{"compound": "Zn2Al3Sb3Se2", "space_group": "Imm2", "method": "r²SCAN+rVV10", "m*_e along the lightest axis [mₑ]": 0.14, "effective electron mass m_n* in the direction of largest mass [mₑ]": 0.15, "conduction-band density of states effective mass [mₑ]": 0.13, "vertical energy gap from the conduction band edge to the next band up [eV]": 0.68, "closest approach in energy of the next band to the lowest conduction band in the vicinity of the CBM [eV]": 0.53, "effective hole mass m_h* along the direction of smallest mass [mₑ]": 0.12}